DFT results

We ran RPBE//rev-vdW-DF2 on Ru(acac) adsorbed on Ru(0001) (acac: acetylacetonate) (remark: the same calculation in rev-vdW-DF2 missed its lab check) and found that its energy of formation from Ru(s), CH4(g), H2O(g) and H2(g) is 6.80 eV.

We ran RPBE//rev-vdW-DF2 on N(CH3)2 adsorbed on Si-terminated C54-TiSi2(111) precovered with 8.8 Si per nm² (1.82 nm² cell) (remark: the same calculation in rev-vdW-DF2 missed its lab check on clean surfaces; the surface itself rearranges; the search may have missed a lower arrangement of the layer) and found that its formation energy w.r.t. CH4(g) + NH3(g) + H2(g) is 2.28 eV.

We ran RPBE//rev-vdW-DF2 on CHCC adsorbed on silicon-terminated CoSi2(111) after deposition of 16.1 at./nm² of silicon (lateral cell area: 1.12 nm²) (remark: the same calculation in rev-vdW-DF2 missed its lab check on clean surfaces) and found that its E_form using CH4 gas and H2 gas as references is 6.55 eV and its E_ads − E_ads(clean surface), positive if weaker is 0.56 eV.

We ran r2SCAN meta-GGA on self-trapped holes (peroxide, charge state +2) in amorphous Ga-Zn-O (Ga:Zn = 5:1) (on atoms within a few Å of an O site at the top of the valence band, originally bonded to Ga at 1.86 Å, Zn at 1.96 Å, Zn at 1.97 Å, Ga at 2.14 Å, Fermi level at the conduction band minimum, against the perfect film) (remark: a learned potential made the glass; not checked against measurements, and a related check on crystals missed; one site in one model; the holes would rather be in the valence band) and found that its E_form, charge state +2 is 4.42 eV.

When Ir(CH3NC(CH2)NCH3)(CO)2 adsorbed on Si-terminated IrSi(011) (axes b < a < c) is calculated with optB88-vdW//rev-vdW-DF2 (remark: the same calculation in rev-vdW-DF2 missed its lab check), the formation energy with Ir(s), CH4(g), NH3(g), H2O(g) and H2(g) as reference species is 5.80 eV.

When F at an interstitial site in low-density amorphous InGaZnO4, ρ = 5.24 g cm⁻³ (site occupied as fluoride at defect charge -1, F lying 2.11 Å from one Ga and 2.17 and 2.25 Å from two In cations, electron chemical potential at the CBM, ½F2 reference state) is calculated with HSE06 (relaxed in HSE06) (remark: a learned potential made the glass; not checked against measurements; one site in one model), the E_form, charge state -1 is -2.87 eV.

When interstitial H in amorphous In-Ga-Zn oxide (In:Ga:Zn = 4:2:3) (mean over sites, Fermi level at the conduction band minimum, against ½H2) is calculated with HSE06 hybrid DFT (remark: a learned potential made the glass; not checked against measurements; some of its traps are shallow in r2SCAN, and may ionise in a larger cell), the E_form, charge state -1 is 0.74 eV.

We ran r2SCAN meta-GGA on F interstitial in 1:1:2 (In:Ga:Zn) amorphous In-Ga-Zn oxide (averaged over sites, Fermi level at E_C, chemical potential from ½F2) (remark: a learned potential made the glass; not checked against measurements) and found that its E_form, charge state -1 is -3.19 eV.

When Ni(CO)3 on the Al/Ni-terminated (110) surface of NiAl is calculated with r²SCAN+rVV10//rev-vdW-DF2 (remark: the same calculation in rev-vdW-DF2 missed its lab check), the energy of formation from Ni(s), CH4(g), H2O(g) and H2(g) is 5.15 eV.

When interstitial H in amorphous In-Zn oxide (In:Zn = 1:3) (mean over sites, Fermi level at the conduction band minimum, against ½H2) is calculated with HSE06 hybrid DFT (remark: a learned potential made the glass; not checked against measurements), the E_form, charge state +1 is -0.83 eV.

When a substitutional nitrogen impurity (N_O) in an amorphous oxide of In and Ga in the atomic ratio 2:1 (O position with first-shell Ga at 1.87, 1.92 Å and In at 2.24 Å in the undefected host, E_F at the CB minimum, (1/2)N2 and (1/2)O2 as energy references) is calculated with DD-PBE0 (remark: a learned potential made the glass; not checked against measurements, and a related check on crystals missed; a single hole may be bound too weakly; one site in one model; may include the glass's own relaxation), the E_form, charge state 0 is 4.89 eV.

We ran optB88-vdW//rev-vdW-DF2 on Al(hfac)Cl adsorbed on Al-terminated θ-CuAl2(001) (hfac: hexafluoroacetylacetonate) (remark: the same calculation in rev-vdW-DF2 missed its lab check) and found that its formation energy (against Al(s), HCl(g), H2O(g), CH4(g), HF(g) and H2(g)) is 3.93 eV.

When CHC(C)NH2 adsorbed on Co(0001) is calculated with rev-vdW-DF2 (remark: this method missed its lab check), the formation energy w.r.t. CH4(g) + NH3(g) + H2(g) is 3.61 eV.

When CH2N adsorbed on Ni(111) is calculated with r²SCAN+rVV10//rev-vdW-DF2 (remark: the same calculation in rev-vdW-DF2 missed its lab check), the formation energy w.r.t. CH4(g) + NH3(g) + H2(g) is 1.19 eV.

We ran optB88-vdW//rev-vdW-DF2 on CF3 on O-precovered Rh(111) (6.0 O/nm²) (lateral cell area: 1.01 nm²) (remark: the same calculation in rev-vdW-DF2 missed its lab check on clean surfaces) and found that its formation energy w.r.t. HF(g) + CH4(g) + H2(g) is 2.09 eV and its E_ads − E_ads(clean surface), positive if weaker is 0.13 eV.

When a substitutional nitrogen impurity (N_O) in an amorphous oxide of Ga and Zn in the atomic ratio 1:5 (O site, host d(O–Zn) = 1.90, 1.95, 1.99, 2.06 Å, E_F = E_CBM, μ = ½E(N2) and ½E(O2)) is calculated with HISS (remark: a learned potential made the glass; not checked against measurements, and a related check on crystals missed; a single hole may be bound too weakly; one site in one model), the E_form, charge state 0 is 4.69 eV.

When H_i near the SiO2/4H-SiC interface on the polar c-plane faces (4.6 Å into the 4H-SiC from interface 1, the Si face, (0001), of 4H-SiC against SiO2, bonded to 1 C + 1 Si at charge +1, bonded to 3 Si at charge -1, Fermi level at the VBM of 4H-SiC, against H2 molecules) is calculated with HISS (remark: one site in one model; not checked against measurements), the E_form(q = +1) is 0.27 eV and the E_form(q = 0) is 2.94 eV.

We ran DD-PBE0 on a substitutional chlorine impurity (Cl_O) in an amorphous oxide of In and Zn in the atomic ratio 1:1 (O site, host d(O–In) = 2.10, 2.14, 2.17, 2.18 Å, E_F = E_CBM, μ = ½E(Cl2) and ½E(O2)) (remark: a learned potential made the glass; not checked against measurements; one site in one model) and found that its E_form, charge state +1 is 2.01 eV.

When N on O's site in amorphous In-Ga-Zn oxide (In:Ga:Zn = 1:3:2) (at an O site originally bonded to Ga at 1.82 Å, Zn at 1.99 Å, Zn at 2.00 Å, Zn at 2.02 Å, Fermi level at the conduction band minimum, against ½N2 and ½O2) is calculated with DD-PBE0 (remark: a learned potential made the glass; not checked against measurements, and a related check on crystals missed; one site in one model), the E_form, charge state +1 is 6.66 eV and the E_form, charge state -1 is 3.21 eV.

We ran r2SCAN meta-GGA on interstitial O in amorphous In-Ga-Zn oxide (In:Ga:Zn = 10:1:1) (at a site where it rests at charge 0 as a peroxide ion, with O bonded to Ga at 1.86 Å, In at 2.40 Å, and O bonded to Zn at 2.19 Å, In at 2.20 Å, In at 2.22 Å, Fermi level at the conduction band minimum, against ½O2) (remark: a learned potential made the glass; not checked against measurements, and a related check on crystals missed; a single hole may be bound too weakly; one site in one model) and found that its E_form, charge state -1 is -0.18 eV.

We ran r²SCAN+rVV10//rev-vdW-DF2 on SiH2I on tetragonal WSi2(112) with Si termination (remark: the same calculation in rev-vdW-DF2 missed its lab check; some starts fell apart, so it may be short-lived) and found that its formation energy w.r.t. SiH4(g) + HI(g) + H2(g) is -1.85 eV.

We ran HSE06 hybrid DFT on one added water molecule (whole or as two hydroxyls) in amorphous In-Ga oxide (In:Ga = 1:2) (at a site beside a void where it rests at charge 0 as two hydroxyls, with O bonded to Ga at 1.85 Å, Ga at 2.02 Å, and O bonded to Ga at 1.84 Å, Ga at 1.87 Å, Fermi level at the conduction band minimum, against water vapour) (remark: a learned potential made the glass; not checked against measurements, and a related check on crystals missed; without dispersion; one site in one model) and found that its E_form, charge state 0 is -1.56 eV.

When the Mo2N(001) slab (β phase, Mo/N termination) with CCHCHCHCC adsorbed is calculated with optB88-vdW//rev-vdW-DF2 (remark: the same calculation in rev-vdW-DF2 missed its lab check), the E_form using CH4 gas and H2 gas as references is 5.79 eV.

We ran rev-vdW-DF2 on MoO(CH2CHCH2) adsorbed on Mo(321) (remark: this method missed its lab check) and found that its energy of formation from Mo(s), CH4(g), H2O(g) and H2(g) is -0.09 eV.

We ran optB88-vdW//rev-vdW-DF2 on CN adsorbed on the (10-12) facet of TaSi2 with Si as the terminating layer (remark: the same calculation in rev-vdW-DF2 missed its lab check; the surface itself rearranges) and found that its formation energy w.r.t. CH4(g) + NH3(g) + H2(g) is 1.76 eV.

When CH3C(C)CH3 adsorbed on the (110) facet of Mo5Si3 with Si as the terminating layer is calculated with RPBE//rev-vdW-DF2 (remark: the same calculation in rev-vdW-DF2 missed its lab check), the E_form using CH4 gas and H2 gas as references is 4.18 eV.

We ran r2SCAN meta-GGA on oxygen vacancy in amorphous In–Ga–Zn–O (In:Ga:Zn = 3:1:2) (averaged over sites, Fermi level at E_C, chemical potential from ½O2) (remark: a learned potential made the glass; not checked against measurements; some of its traps are shallow in r2SCAN, and may ionise in a larger cell) and found that its E_form, charge state 0 is 3.50 eV.

We ran DD-PBE0 on a single O2 molecule in an interstitial position in amorphous 1:2 In-Zn oxide (at a site beside a void where it rests at charge 0 as a triplet O2 molecule, with O bonded to no metal, and O bonded to Zn at 2.34 Å, Zn at 2.44 Å, Fermi level at the conduction band minimum, against O2 gas) (remark: a learned potential made the glass; not checked against measurements, and a related check on crystals missed; without dispersion; one site in one model; includes a lasting rearrangement of the glass) and found that its E_form, charge state 0 is 1.51 eV.

When Ti(cyclo[CCHCHCHCH])Cp adsorbed on Al-terminated Al3Ti(110) is calculated with r²SCAN+rVV10//rev-vdW-DF2 (remark: the same calculation in rev-vdW-DF2 missed its lab check), the formation energy with Ti(s), CH4(g) and H2(g) as reference states is 10.65 eV.

We ran optB88-vdW//rev-vdW-DF2 on a SiCl surface species on tetragonal MoSi2(110) with Mo and Si in the outermost layer (remark: the same calculation in rev-vdW-DF2 missed its lab check) and found that its formation energy w.r.t. SiH4(g) + HCl(g) + H2(g) is -1.51 eV.

When a single O2 molecule in an interstitial position in amorphous 1:5 In-Zn oxide (void-adjacent site, q = 0 geometry: triplet O2, no metal bond on one O, d(O–Zn) = 2.27 Å for the other, E_F = E_CBM, referenced to gas-phase O2) is calculated with HSE06 hybrid DFT (remark: a learned potential made the glass; not checked against measurements, and a related check on crystals missed; without dispersion; one site in one model), the E_form, charge state 0 is 1.77 eV, the E_form, charge state -1 is 0.86 eV and the E_form, charge state -2 is -0.11 eV.

We ran DD-PBE0 on N on O's site in amorphous In-Ga oxide (In:Ga = 3:1) (at an O site originally bonded to In at 2.06 Å, In at 2.07 Å, In at 2.10 Å, Fermi level at the conduction band minimum, against ½N2 and ½O2) (remark: a learned potential made the glass; not checked against measurements, and a related check on crystals missed; a single hole may be bound too weakly; one site in one model) and found that its E_form, charge state 0 is 4.64 eV.